[DFT (r2SCAN)] orthorhombic WSiGe (Cmmm), (010) facet, 15.9 Å film: electronic density of states near the Fermi level (within about 0.2 eV) = 0.294 states/eV per atom
[revPBE] MoFeGa (I4mm), (100) surface, 7.1 Å film (remark: doubtful): electronic density of states near the Fermi level (within about 0.2 eV) = 1.033 states/eV per atom
[DFT (LDA)] orthorhombic ordered PtGe0.5Si0.5 (Pmma), (100) facet, 5.0 Å film: electronic density of states near the Fermi level (within about 0.2 eV) = 0.166 states/eV per atom
[DFT (PBE)] CoAl2 (P-3m1): electronic density of states near the Fermi level (within about 0.2 eV) = 0.797 states/eV per atom, electron spin polarization in an energy window around E_F = -47.16 %, max. atomic spin moment m_s = 1.432 Bohr magnetons
[DFT (LDA)] Cu5Zn2 (C2/m), (001) surface, 17.5 Å film: electronic density of states near the Fermi level (within about 0.2 eV) = 0.332 states/eV per atom
[DFT (PBEsol)] orthorhombic ZrMoIr2Si2 (Pmn21), (100) facet, 3.8 Å film: electronic density of states near the Fermi level (within about 0.2 eV) = 0.886 states/eV per atom
[DFT (PBE)] W (Im-3m), (111) surface, 4.6 Å film (remark: doubtful): electronic density of states near the Fermi level (within about 0.2 eV) = 0.597 states/eV per atom
[DFT (PBEsol)] hexagonal RhCo (P-6m2): electronic density of states near the Fermi level (within about 0.2 eV) = 1.146 states/eV per atom, Fermi velocity averaged over the Fermi surface = 3.474 10⁵ m/s, electron spin polarization in an energy window around E_F = -15.98 %, max. atomic spin moment m_s = 1.970 Bohr magnetons
[DFT (PBEsol)] delafossite PdCoO2, (11-20) facet, 8.6 Å film: electronic density of states near the Fermi level (within about 0.2 eV) = 0.620 states/eV per atom
[DFT (PBEsol)] pyrite IrO2, (001) facet, 7.3 Å film: electronic density of states near the Fermi level (within about 0.2 eV) = 0.712 states/eV per atom
[DFT (r2SCAN)] tetragonal LiMnAs (P4/nmm), (100) facet, 3.8 Å film (remark: not the ground state): electronic density of states near the Fermi level (within about 0.2 eV) = 0.430 states/eV per atom, electron spin polarization in an energy window around E_F = 44.42 %, max. atomic spin moment m_s = 3.481 Bohr magnetons
[DFT (PBE)] InBi (P4/nmm), (001) surface, 14.7 Å film (remark: doubtful): electronic density of states near the Fermi level (within about 0.2 eV) = 0.340 states/eV per atom